Calculated properties

Ba$_{3}$Mg$_{2}$Ag$_{4}$Zn$_{2}$ in #164 | DFT (r2SCAN) | rigidity modulus: 7.1 GPa | elastic modulus (E): 19.9 GPa | Poisson's ratio: 0.40 | density: 5.26 g/cm^3 | hydrostatic bulk modulus: 32.3 GPa | A$_{U}$: 0.73
NiRh$_{3}$ in #123 | DFT (r2SCAN) | imaginary dielectric function ε$_{2}$ (interband only) at 3 eV: 15 | imaginary dielectric function ε$_{2}$ (interband only) at 5 eV: 4.1
Ca$_{2}$Rh$_{2}$AsP in #26 | DFT (r2SCAN) | 11 component of the elastic stiffness tensor in Voigt notation: 108 GPa | 12 component of the elastic stiffness tensor in Voigt notation: 54.2 GPa | 13 component of the elastic stiffness tensor in Voigt notation: 46.0 GPa | 22 component of the elastic stiffness tensor in Voigt notation: 194 GPa | 23 component of the elastic stiffness tensor in Voigt notation: 89.8 GPa | 33 component of the elastic stiffness tensor in Voigt notation: 188 GPa
La$_{2}$IrS$_{5}$ in #55 | DFT (r2SCAN) | average QTAIM atomic volume of La: 19.7 Å^3 | average QTAIM atomic volume of Ir: 16.5 Å^3 | average QTAIM atomic volume of S: 23.1 Å^3
KLiPuO$_{3}$ in #11 | r2SCAN+U | on-site magnetic moment m_Pu: 3.50 μ_B
K$_{2}$NaO(NO$_{2}$) in #108 | DFT (r2SCAN) | V/N: 17.4 Å^3/atom
VFe$_{14}$Ga in #65 | DFT (r2SCAN) | rigidity modulus: 77.7 GPa | elastic modulus (E): 202 GPa | Poisson's ratio: 0.30 | density: 7.86 g/cm^3 | hydrostatic bulk modulus: 166 GPa | A$_{U}$: 1.2
CrZrSe$_{3}$ in #148 | DFT (r2SCAN) | magnetization M: 0.80 μB/atom
Ta$_{4}$NiAs in #97 | DFT (r2SCAN) | unscreened Drude plasma frequency ħω_p: 3.25 eV | smallest principal value of unscreened ħω_p: 2.56 eV | lowest bulk plasmon energy: 21.47 eV | absorptance averaged over the solar spectrum in the opaque limit: 44 % | T$_{lum}$ (film thickness 10 nm): 23 % | width of the hyperbolic frequency range: 0.00 eV
Y$_{3}$PdSi$_{3}$ in #12 | DFT (r2SCAN) | plasma energy ħω_p: 2.33 eV | √⟨v_F²⟩: 3.12 ×10⁵ m/s | product of resistivity and mean free path: 30.2 ×10⁻¹⁶ Ω m² | minimum plasma energy ħω_p: 2.02 eV | largest principal value of ω$_{p}$: 2.77 eV | electrical resistivity times electron mean free path (ρ·λ) for transport along the best axis: 21.9 ×10⁻¹⁶ Ω m²
CaPtAl6 in P4/mmm | DFT (r2SCAN) | wavelength at the reflectance minimum: 660 nm | dip reflectivity R$_{dip}$: 47 %
Ca$_{3}$In$_{2}$Sn in #65 | DFT (r2SCAN) | L* (CIELAB colour): 82 | a* value: 6 | b* coordinate in CIELAB colour space: 7 | C* value in CIELAB color space: 9
Li₃SmSb₂ in P3̄m1 | DFT (r2SCAN) | L* (CIELAB colour): 69 | a* value: 4 | b* coordinate in CIELAB colour space: 0.00 | C* value in CIELAB color space: 4
K₄Sc₃UTe₈ in R3̄m | r2SCAN+rVV10 | on-site magnetic moment m_Sc: 0.03 μ_B | on-site magnetic moment m_U: 2.73 μ_B
GdIr$_{3}$B$_{2}$ in #191, 193Ir Mössbauer spectrum | DFT (r2SCAN) | Ir isomer shift relative to Ir metal: -0.14 mm/s
HfPtZn$_{11}$ in #12 | DFT (r2SCAN) | imaginary dielectric function ε$_{2}$ (interband only) at 3 eV: 21 | imaginary dielectric function ε$_{2}$ (interband only) at 5 eV: 6.7
Rb$_{7}$O$_{2}$I$_{3}$ in #65 | r2SCAN+rVV10 | enthalpy of formation: -1.45 eV per atom
MgHfAgAu in F-43m | DFT (r2SCAN) (remark: metallic, and in good metals electrons carry most of the heat) | ratio of bulk modulus to shear modulus: 3.01 | longitudinal sound velocity: 3.91 km/s | transverse acoustic velocity: 1.88 km/s | average elastic wave velocity v$_{m}$: 2.11 km/s | θ$_{D}$: 238 K | minimal lattice thermal conductivity (k$_{min}$): 0.61 W m⁻¹ K⁻¹
KSr$_{2}$OsO$_{5}$ in #71 | DFT (r2SCAN) | average QTAIM atomic volume of K: 19.3 Å^3 | average QTAIM atomic volume of Sr: 16.8 Å^3 | average QTAIM atomic volume of Os: 10.7 Å^3 | average QTAIM atomic volume of O: 14.6 Å^3
BiSe$_{2}$ in #12 | r2SCAN+rVV10 shifted to the HSE06 gap | calculated absorption edge offset above E$_{g}$: 0.10 eV | absorption threshold for vertical transitions at α = 10 μm⁻¹: 1.50 eV | direct absorption coefficient at 589 nm: 19 per μm | theoretical maximum power conversion efficiency of a 0.5 μm thick solar cell from direct absorption: 24.2 %
CuH10C10P2O2I in C2 | r2SCAN+rVV10 | EFG tensor eigenvalue V$_{zz}$ for Cu: -3.63 ×10²¹ V/m² | asymmetry parameter η of the Cu EFG tensor: 0.65 | size of the Cu NMR quadrupolar coupling C$_{Q}$: 19.3 MHz | highest pure quadrupole resonance frequency of copper: 10.3 MHz | EFG tensor eigenvalue V$_{zz}$ for P: -7.50 ×10²¹ V/m² | asymmetry parameter η of the P EFG tensor: 0.12
YRhIrB$_{2}$ in #119 | DFT (r2SCAN) | Y 4d orbital occupancy per atom: 1.9 | normalized first moment of the occupied Y 4d projected density of states about E$_{F}$: -3.25 eV | Rh 4d orbital occupancy per atom: 8.1 | normalized first moment of the occupied Rh 4d projected density of states about E$_{F}$: -3.77 eV | Ir 5d orbital occupancy per atom: 7.8 | normalized first moment of the occupied Ir 5d projected density of states about E$_{F}$: -4.03 eV
Ti$_{5}$CoGa$_{4}$ in #123 | DFT (r2SCAN) | ρλ figure of merit along the worst transport axis: 55.9 ×10⁻¹⁶ Ω m²
Hf$_{4}$Ni$_{2}$Al$_{5}$ in #10 | DFT (r2SCAN) | plasma energy ħω_p: 3.40 eV | √⟨v_F²⟩: 4.42 ×10⁵ m/s | product of resistivity and mean free path: 19.8 ×10⁻¹⁶ Ω m² | minimum plasma energy ħω_p: 2.71 eV | largest principal value of ω$_{p}$: 4.21 eV | electrical resistivity times electron mean free path (ρ·λ) for transport along the best axis: 13.7 ×10⁻¹⁶ Ω m²